LDA predicts that orthorhombic CHf2N2Ti [Imm2, orthorhombic] has a DOS near E_F (about ±0.2 eV) of 0.316 states/eV per atom. WC gives WZrO4 [Imm2] (on the lattice of WMoO4) a DOS near E_F (about ±0.2 eV) of 0.263 states/eV per atom. WC gives orthorhombic AuGeSr2 [Amm2, orthorhombic] (lattice fixed to that of Sr2IrGe) a DOS near E_F (about ±0.2 eV) of 0.670 states/eV per atom and an average Fermi velocity of 3.613 10⁵ m/s. mBEEF gives tetragonal Fe2GeSiY [I4mm, tetragonal] (remark: doubtful: it relaxed to a cell whose proportions differ from the given one's by over 8%) a DOS near E_F (about ±0.2 eV) of 0.307 states/eV per atom, a spin polarisation near the Fermi level of 7.16 % and a maximum local spin moment of 2.617 μB.